Formula & System & Theory & Remark & Result \\
\hline
amorphous In-Zn oxide (In:Zn = 1:3) & O atom (bonded to 2 In and 2 Zn; 2.74 Å from the defect) at an O vacancy with one H 4.1 Å away (charge -1; as H on metal; the missing O was bonded to 1 In and 3 Zn; the metals nearest to the vacant site are In at 1.4 Å, Zn at 1.8 Å, Zn at 2.1 Å, Zn at 2.7 Å and Zn at 3.3 Å) & DFT-r2SCAN & not checked against measurements; a learned potential made the glass; it may ionize in a larger cell; metals trap two of the electrons, and in HSE06 such forms are almost never as stable as charge +1; without the cell's charged background, about 0.2 eV higher per unit of positive charge; with the core hole its sign may differ & initial-state O 1s binding-energy shift (relative to its element's mean in the defect-free film) 0.16 eV; initial-state O 1s binding-energy shift (relative to the same atom without the defect) -0.01 eV \\
amorphous oxide with a metal composition of In:Ga:Zn = 1:4:1 & O atom (bonded to 2 Ga and 1 Zn; 4.00 Å from the defect) at an O vacancy (charge 0; the missing O was bonded to 1 In, 1 Ga and 1 Zn; nearest metals Ga at 1.5 Å, In at 1.6 Å, Zn at 2.2 Å, Ga at 3.3 Å and Ga at 3.6 Å) & DFT-r2SCAN & not checked against measurements; a learned potential made the glass; with the core hole its sign may differ & initial-state O 1s binding-energy shift (relative to its element's mean in the defect-free film) 0.08 eV; initial-state O 1s binding-energy shift (relative to the same atom without the defect) -0.10 eV \\
amorphous oxide of In and Ga in the atomic ratio 1:5 & O atom (bonded to 1 In and 2 Ga; 3.40 Å from the defect) at interstitial H (charge -1; as a hydroxyl; nearest metals Ga at 2.3 Å, Ga at 2.5 Å, Ga at 2.6 Å, Ga at 2.7 Å and Ga at 2.9 Å) & DFT-r2SCAN & not checked against measurements; a learned potential made the glass; metals trap two of the electrons, and in HSE06 such forms are almost never as stable as charge +1; includes a lasting rearrangement of the glass; without the cell's charged background, about 0.2 eV higher per unit of positive charge; with the core hole its sign may differ & initial-state O 1s binding-energy shift (relative to its element's mean in the defect-free film) -0.07 eV; initial-state O 1s binding-energy shift (relative to the same atom without the defect) 0.01 eV \\
amorphous oxide with a metal composition of In:Ga:Zn = 2:1:3 & O atom (bonded to 2 In, 1 Ga and 1 Zn; 2.82 Å from the defect) at an O vacancy (charge 0; the missing O was bonded to 2 In and 1 Zn; nearest metals In at 1.7 Å, In at 2.2 Å, Zn at 2.4 Å, In at 3.0 Å and In at 3.1 Å) & DFT-r2SCAN & not checked against measurements; a learned potential made the glass; with the core hole its sign may differ & initial-state O 1s binding-energy shift (relative to its element's mean in the defect-free film) 0.07 eV; initial-state O 1s binding-energy shift (relative to the same atom without the defect) 0.26 eV \\
amorphous oxide of In and Ga in the atomic ratio 1:2 & O atom (bonded to 1 In and 2 Ga; 2.84 Å from the defect) at an O vacancy (charge 0; the missing O was bonded to 2 In and 1 Ga; nearest metals Ga at 1.5 Å, In at 1.8 Å, In at 2.3 Å, Ga at 3.4 Å and Ga at 3.4 Å) & DFT-r2SCAN & not checked against measurements; a learned potential made the glass; with the core hole its sign may differ & initial-state O 1s binding-energy shift (relative to its element's mean in the defect-free film) 0.11 eV; initial-state O 1s binding-energy shift (relative to the same atom without the defect) 0.34 eV \\
amorphous oxide with a metal composition of In:Ga:Zn = 2:1:2 & O atom (bonded to 1 In, 1 Ga and 2 Zn; 3.38 Å from the defect) at an O vacancy (charge +2; the missing O was bonded to 2 In and 1 Zn; nearest metals In at 2.3 Å, Zn at 2.6 Å, Zn at 2.8 Å, In at 2.9 Å and Zn at 3.2 Å) & DFT-r2SCAN & not checked against measurements; a learned potential made the glass; without the cell's charged background, about 0.2 eV higher per unit of positive charge; with the core hole its sign may differ & initial-state O 1s binding-energy shift (relative to its element's mean in the defect-free film) 0.39 eV; initial-state O 1s binding-energy shift (relative to the same atom without the defect) -0.02 eV \\
amorphous oxide of Ga and Zn in the atomic ratio 5:1 & interstitial H (charge +1) & DFT-r2SCAN & not checked against measurements; a learned potential made the glass; without the cell's charged background, about 0.2 eV higher per unit of positive charge; with the core hole its sign may differ; some sites include a lasting rearrangement of the glass & initial-state O 1s binding-energy shift (averaged over the O other than a hydroxyl's within 4 Å of the defect, relative to the same atoms without it, mean over 33 sites) 0.12 eV; initial-state O 1s binding-energy shift (averaged over the O other than a hydroxyl's within 4 Å of the defect, relative to the same atoms without it, lowest of 33 sites) -0.13 eV; initial-state O 1s binding-energy shift (averaged over the O other than a hydroxyl's within 4 Å of the defect, relative to the same atoms without it, highest of 33 sites) 0.31 eV \\
amorphous oxide of Ga and Zn in the atomic ratio 1:5 & O atom (bonded to 1 Ga and 2 Zn; 3.84 Å from the defect) at interstitial H (charge -1; as H on metal; nearest metals Zn at 1.7 Å, Zn at 1.8 Å, Zn at 2.8 Å, Zn at 3.3 Å and Zn at 3.4 Å) & DFT-r2SCAN & not checked against measurements; a learned potential made the glass; usually not the lowest form at this charge; without the cell's charged background, about 0.2 eV higher per unit of positive charge; with the core hole its sign may differ & initial-state O 1s binding-energy shift (relative to its element's mean in the defect-free film) -0.26 eV; initial-state O 1s binding-energy shift (relative to the same atom without the defect) -0.06 eV \\
a-InGaZnO$_4$ (cooling rate 3 K/ps) & O atom (bonded to 1 In, 1 Ga and 2 Zn; 2.81 Å from the defect) at an O vacancy holding one H (charge -1; as H on metal; the missing O was bonded to 2 In and 1 Zn; nearest metals In at 1.8 Å, In at 1.9 Å, Zn at 2.2 Å, Ga at 3.3 Å and Zn at 3.5 Å) & DFT-r2SCAN & not checked against measurements; a learned potential made the glass; it may ionize in a larger cell; metals trap two of the electrons, and in HSE06 such forms are almost never as stable as charge +1; without the cell's charged background, about 0.2 eV higher per unit of positive charge; with the core hole its sign may differ & initial-state O 1s binding-energy shift (relative to its element's mean in the defect-free film) 0.32 eV; initial-state O 1s binding-energy shift (relative to the same atom without the defect) -0.06 eV \\
amorphous In-Ga-Zn oxide (In:Ga:Zn = 10:1:1) & O atom (bonded to 3 In and 1 Ga; 2.74 Å from the defect) at an O vacancy holding two H (charge +2; as one H on metal and a hydroxyl; the missing O was bonded to 2 Ga and 1 Zn; nearest metals Ga at 1.8 Å, Zn at 1.9 Å, Ga at 2.8 Å, Ga at 3.2 Å and In at 3.5 Å) & DFT-r2SCAN & not checked against measurements; a learned potential made the glass; without the cell's charged background, about 0.2 eV higher per unit of positive charge; with the core hole its sign may differ & initial-state O 1s binding-energy shift (relative to its element's mean in the defect-free film) 0.39 eV; initial-state O 1s binding-energy shift (relative to the same atom without the defect) 0.01 eV \\
amorphous oxide with a metal composition of In:Ga:Zn = 2:3:1 & O atom (bonded to 2 In, 1 Ga and 1 Zn; 3.52 Å from the defect) at an O vacancy holding two H (charge 0; as two H on metals; the missing O was bonded to 1 In and 2 Ga; nearest metals Ga at 1.8 Å, In at 2.2 Å, Ga at 2.4 Å, Ga at 3.4 Å and Ga at 3.8 Å) & DFT-r2SCAN & not checked against measurements; a learned potential made the glass; with the core hole its sign may differ & initial-state O 1s binding-energy shift (relative to its element's mean in the defect-free film) 0.22 eV; initial-state O 1s binding-energy shift (relative to the same atom without the defect) -0.12 eV \\
amorphous In-Ga-Zn oxide (In:Ga:Zn = 1:1:2) & O atom (bonded to 2 Ga and 2 Zn; 3.74 Å from the defect) at interstitial H (charge -1; as a hydroxyl; nearest metals Ga at 2.3 Å, Zn at 2.4 Å, In at 3.0 Å, Ga at 3.1 Å and In at 3.1 Å) & DFT-r2SCAN & not checked against measurements; a learned potential made the glass; it may ionize in a larger cell; metals trap two of the electrons, and in HSE06 such forms are almost never as stable as charge +1; without the cell's charged background, about 0.2 eV higher per unit of positive charge; with the core hole its sign may differ & initial-state O 1s binding-energy shift (relative to its element's mean in the defect-free film) 0.64 eV; initial-state O 1s binding-energy shift (relative to the same atom without the defect) -0.07 eV \\
amorphous oxide of In and Ga in the atomic ratio 1:1 & O atom (neighbours Ga at 1.88 Å (which has 4 O), In at 2.04 Å (4 O), In at 2.18 Å (5 O); 2.31 Å from the defect) at an O vacancy holding one H (charge +1; as H on metal; the missing O was bonded to 3 In and 1 Ga; nearest metals In at 2.0 Å, In at 2.1 Å, Ga at 2.4 Å, In at 2.6 Å and In at 3.8 Å) & DFT-r2SCAN & not checked against measurements; a learned potential made the glass; without the cell's charged background, about 0.2 eV higher per unit of positive charge; with the core hole its sign may differ & initial-state O 1s binding-energy shift (relative to its element's mean in the defect-free film) 0.44 eV; initial-state O 1s binding-energy shift (relative to the same atom without the defect) 0.57 eV \\
amorphous oxide with a metal composition of In:Ga:Zn = 3:2:1 & O atom (bonded to 3 In and 1 Ga; 2.95 Å from the defect) at an O vacancy holding one H (charge -1; as H on metal; the missing O was bonded to 2 In and 1 Ga; nearest metals Ga at 1.7 Å, In at 1.8 Å, In at 2.2 Å, Ga at 3.1 Å and Ga at 3.4 Å) & DFT-r2SCAN & not checked against measurements; a learned potential made the glass; it may ionize in a larger cell; metals trap two of the electrons, and in HSE06 such forms are almost never as stable as charge +1; without the cell's charged background, about 0.2 eV higher per unit of positive charge; with the core hole its sign may differ & initial-state O 1s binding-energy shift (relative to its element's mean in the defect-free film) 0.27 eV; initial-state O 1s binding-energy shift (relative to the same atom without the defect) 0.24 eV \\
amorphous oxide of Ga and Zn in the atomic ratio 1:1 & O atom (bonded to 1 Ga and 2 Zn; 3.85 Å from the defect) at an O vacancy (charge 0; the missing O was bonded to 2 Ga and 1 Zn; nearest metals Ga at 1.4 Å, Zn at 1.9 Å, Ga at 2.0 Å, Ga at 3.3 Å and Ga at 3.4 Å) & DFT-r2SCAN & not checked against measurements; a learned potential made the glass; with the core hole its sign may differ & initial-state O 1s binding-energy shift (relative to its element's mean in the defect-free film) -0.54 eV; initial-state O 1s binding-energy shift (relative to the same atom without the defect) -0.04 eV \\
amorphous oxide of In and Zn in the atomic ratio 1:1 & O atom (bonded to 1 In and 3 Zn; 3.73 Å from the defect) at interstitial H (charge -1; as a hydroxyl; nearest metals In at 2.6 Å, Zn at 2.6 Å, In at 2.6 Å, In at 2.9 Å and Zn at 2.9 Å) & DFT-r2SCAN & not checked against measurements; a learned potential made the glass; metals trap two of the electrons, and in HSE06 such forms are almost never as stable as charge +1; includes a lasting rearrangement of the glass; without the cell's charged background, about 0.2 eV higher per unit of positive charge; with the core hole its sign may differ & initial-state O 1s binding-energy shift (relative to its element's mean in the defect-free film) -0.08 eV; initial-state O 1s binding-energy shift (relative to the same atom without the defect) 0.07 eV \\